Computed values

Sc₂Pd₇Au₃ intermetallic [Fmmm] | r2SCAN | reflectivity (450 nm): 54 % | reflectivity (550 nm): 53 % | reflectivity (633 nm): 56 % | reflectivity (650 nm): 57 %
MnRhZn₂ intermetallic [Fm-3m] | r2SCAN | Mn 3d partial density of states at the Fermi level per eV per Mn atom: 0.31 | Rh 4d partial density of states at the Fermi level per eV per Rh atom: 0.33 | Zn 3d partial density of states at the Fermi level per eV per Zn atom: 0.007
Sr₂Co₂O₅ (strontium cobalt oxide) [P4/mmm] | r2SCAN+U | average atomic basin volume of strontium from Bader analysis: 15.6 Å3 | average atomic basin volume of cobalt from Bader analysis: 9.4 Å3 | average atomic basin volume of oxygen from Bader analysis: 12.5 Å3
Fr2H2Po [C2/c] | r2SCAN+rVV10 | ΔHf: -0.6 eV/atom
Fe₂MgBa₂B₂P₄O₁₈ [P-1] | r2SCAN+U | ΔHf: -2.7 eV/atom
Mg6AlS8 [Fm-3m] | r2SCAN | ε2^inter(0.5 eV): 10 | ε2^inter(0.75 eV): 6.5 | ε2^inter(1 eV): 2.1 | ε2^inter(1.25 eV): 0.70 | ε2^inter(1.5 eV): 0.23 | ε2^inter(2 eV): 0.24
scandium sesquitelluride [C2/m] | GW (G0W0@HSE06) | calculated VBM–CBM gap: 1.0 eV
C₁₆H₁₇BrO₄ [P2₁] | r2SCAN+rVV10 | m*h,b: 15 m_e | effective hole mass along the crystallographic c axis: 22 m_e
ClO₂GeF₅ [C222₁] | r2SCAN+rVV10 | calculated VBM–CBM gap: 2.5 eV
distrontium iridium tetroxide [I4₁/acd] | r2SCAN | EFG Vzz (Sr): 6.51 ×10²¹ V/m² | quadrupole asymmetry parameter for strontium: 0.99 | absolute value of eQV_zz/h at the strontium nucleus: 48.0 MHz | highest-frequency Sr NQR line: 7.32 MHz
Cu₂Si (copper silicide) [I4₁/amd] | r2SCAN | volume: 12 Å^3/atom
AgNa₄TeO₆ [C2/c] | r2SCAN shifted to the HSE06 gap | long-wavelength limit of the optical refractive index n∞: 1.92 | high-frequency dielectric constant: 3.70 | index of refraction at 589 nm: 2.04 | Δn(λ → ∞): 0.246 | optical anisotropy Δn (589 nm): 0.378 | lowest photon energy with direct absorption coefficient α_dir ≥ 1 μm⁻¹: 2.80 eV